Cs2Zn3S4 [Ibam, No. 72], metal: Zn, role: anode | DFT-r2SCAN | specific capacity for zinc down to 0.05 V 0 mAh/g